Computed values

tetragonal AgAuEr (I4mm)
functional: PBEsol+U
density of states within about 0.2 eV of the Fermi level: 1.988 states/eV per atom
mean Fermi velocity: 1.508 10⁵ m/s
spin polarisation near the Fermi level: -79.59 %
largest spin moment on one atom: 2.389 μB

trigonal ordered CaAuAs₀.₅Sb₀.₅ (P3m1), (0001) in-plane biaxial strain of +2%
functional: SCAN
density of states within about 0.2 eV of the Fermi level: 0.082 states/eV per atom

NbRu2Pt (P4/mmm)
functional: PBEsol
density of states within about 0.2 eV of the Fermi level: 0.792 states/eV per atom
mean Fermi velocity: 4.582 10⁵ m/s

tetragonal Ni₂W (I4/mmm)
functional: r2SCAN
density of states within about 0.2 eV of the Fermi level: 0.535 states/eV per atom
mean Fermi velocity: 1.891 10⁵ m/s

cubic Al₂NiRh (Fm3̄m)
functional: rSCAN
density of states within about 0.2 eV of the Fermi level: 0.589 states/eV per atom
mean Fermi velocity: 5.063 10⁵ m/s

AuSn (R-3m)
functional: LDA
density of states within about 0.2 eV of the Fermi level: 0.426 states/eV per atom
mean Fermi velocity: 13.37 10⁵ m/s

tetragonal Al₃Ag₃Co₂ (P4/mmm)
functional: SOGGA
density of states within about 0.2 eV of the Fermi level: 0.490 states/eV per atom
spin polarisation near the Fermi level: 4.52 %
largest spin moment on one atom: 0.514 μB

trigonal MoTiSe₂Te₂ (P3m1)
functional: rev-vdW-DF2
remark: doubtful: the average over energy may be far from the value at the Fermi level itself, and can even change the other way
density of states within about 0.2 eV of the Fermi level: 0.389 states/eV per atom

rhombohedral NbTi₃C₂N₂ (R3m)
functional: r2SCAN
density of states within about 0.2 eV of the Fermi level: 0.358 states/eV per atom

inverse Heusler CoFe₂Si
functional: vdW-DF2
density of states within about 0.2 eV of the Fermi level: 0.353 states/eV per atom
mean Fermi velocity: 4.584 10⁵ m/s
spin polarisation near the Fermi level: 58.83 %
largest spin moment on one atom: 2.567 μB

trigonal AlIn₃NSb₃ (P3m1)
functional: r2SCAN
density of states within about 0.2 eV of the Fermi level: 0.142 states/eV per atom
shear modulus (Hill average): 14.47 GPa
Young's modulus (Hill average): 39.76 GPa
elastic constant C11: 64.86 GPa
elastic constant C12: 50.96 GPa
elastic constant C13: 34.14 GPa

ErZrBi (P4/nmm), at 1.5 GPa
functional: r2SCAN
remark: doubtful
density of states within about 0.2 eV of the Fermi level: 2.141 states/eV per atom

tetragonal Pd₇Mo (I4/mmm), (100) in-plane biaxial strain of -1.5%
functional: HSE06
density of states within about 0.2 eV of the Fermi level: 0.638 states/eV per atom
energy relative to the unstrained cell: 5.044 meV/atom
mean in-plane stress, positive in tension: -3.658 GPa

tetragonal InNiAu₂ (I4/mmm)
functional: HSE06
density of states within about 0.2 eV of the Fermi level: 0.339 states/eV per atom
mean Fermi velocity: 11.07 10⁵ m/s
shear modulus (Hill average): 21.73 GPa
Young's modulus (Hill average): 61.95 GPa
elastic constant C11: 153.6 GPa
elastic constant C12: 127.9 GPa

orthorhombic InAl₂PtSr₃Ge₂ (Amm2), in the Sr₃PtAl₂InSn₂ lattice
functional: rMS-RPBEl
density of states within about 0.2 eV of the Fermi level: 0.425 states/eV per atom

monoclinic Ga₃Co₂Mg₂ (C2/m), (001) in-plane biaxial strain of -2%
functional: r2SCAN
density of states within about 0.2 eV of the Fermi level: 0.535 states/eV per atom
energy relative to the unstrained cell: 5.379 meV/atom
mean in-plane stress, positive in tension: -2.791 GPa

cubic Co₄MgCa (F4̄3m), +0.75% [001] uniaxial strain
functional: r²SCAN+rVV10
density of states within about 0.2 eV of the Fermi level: 0.768 states/eV per atom
spin polarisation near the Fermi level: -71.87 %
largest spin moment on one atom: 1.713 μB

tetragonal AlFe₇N₂ (P4/mmm)
functional: PBEsol
density of states within about 0.2 eV of the Fermi level: 1.043 states/eV per atom
spin polarisation near the Fermi level: -21.56 %
largest spin moment on one atom: 2.970 μB
magnetocrystalline anisotropy (positive for an easy axis): -0.005 meV/atom
magnetocrystalline anisotropy per volume (positive for an easy axis): -0.082 MJ/m³
orbital moment of the most magnetic element: 0.031 μB

β1-trinickel silicide, ε_biax = +2% in the (110) plane, all other strains zero
functional: PBEsol
density of states within about 0.2 eV of the Fermi level: 0.585 states/eV per atom
mean Fermi velocity: 1.452 10⁵ m/s
energy relative to the unstrained cell: 13.90 meV/atom
mean in-plane stress, positive in tension: 10.18 GPa

monoclinic InB₃P₃As (Cm)
functional: vdW-DF-C09
density of states within about 0.2 eV of the Fermi level: 0.044 states/eV per atom

NbSn2S6 (C2/m)
functional: r2SCAN
density of states within about 0.2 eV of the Fermi level: 0.209 states/eV per atom

Co3Cu3Sn2 (Amm2)
functional: WC
density of states within about 0.2 eV of the Fermi level: 0.912 states/eV per atom
spin polarisation near the Fermi level: -35.17 %
largest spin moment on one atom: 0.883 μB

Zr4Ir2Co (R-3m)
functional: PBEsol
density of states within about 0.2 eV of the Fermi level: 0.733 states/eV per atom
spin polarisation near the Fermi level: 20.54 %
largest spin moment on one atom: 0.935 μB

monoclinic In₂Ag₃ (C2/m)
functional: HSE12s
density of states within about 0.2 eV of the Fermi level: 0.243 states/eV per atom

orthorhombic AlBa₂P₂ (Cmc2₁), in the Ba₂InP₂ lattice
functional: optB88-vdW
remark: doubtful
density of states within about 0.2 eV of the Fermi level: 0.323 states/eV per atom

TaMnPd6 (P4/mmm)
functional: r2SCAN
density of states within about 0.2 eV of the Fermi level: 0.311 states/eV per atom
spin polarisation near the Fermi level: 15.17 %
largest spin moment on one atom: 4.370 μB
orbital moment of the most magnetic element: 0.010 μB

VS2 (Fmm2)
functional: rev-vdW-DF2
density of states within about 0.2 eV of the Fermi level: 0.636 states/eV per atom
mean Fermi velocity: 1.948 10⁵ m/s
spin polarisation near the Fermi level: -36.19 %
largest spin moment on one atom: 0.658 μB

tetragonal La₄Mg₃Ge (P4/mmm), ε_biax = +1.5% in the (110) plane, all other strains zero
functional: HSE06
density of states within about 0.2 eV of the Fermi level: 0.670 states/eV per atom

CsCl-type CoSi (Pm-3m), +0.5% uniaxial strain along [111]
functional: PBEsol
density of states within about 0.2 eV of the Fermi level: 0.901 states/eV per atom
mean Fermi velocity: 2.450 10⁵ m/s
spin polarisation near the Fermi level: -54.38 %
largest spin moment on one atom: 0.474 μB
energy relative to the unstrained cell: 0.159 meV/atom
uniaxial stress, positive in tension: 1.042 GPa

orthorhombic Ga₃Zr₂ (Cmcm)
functional: r2SCAN
density of states within about 0.2 eV of the Fermi level: 0.422 states/eV per atom
shear modulus (Hill average): 73.88 GPa
Young's modulus (Hill average): 183.4 GPa
Poisson's ratio (Hill average): 0.241
longitudinal speed of sound in a polycrystal: 5.532 km/s
transverse speed of sound in a polycrystal: 3.229 km/s

trigonal Zn₂SrTe₃ (P3̄m1)
functional: r2SCAN
density of states within about 0.2 eV of the Fermi level: 0.146 states/eV per atom

orthorhombic ordered Ta₁.₅Nb₁.₅W (Imm2)
functional: SCAN
density of states within about 0.2 eV of the Fermi level: 1.054 states/eV per atom